Simulation summary

Crystal; Space group; Method; E_f [eV/atom]
CsRhTe2; R-3m; r2SCAN+rVV10; -0.72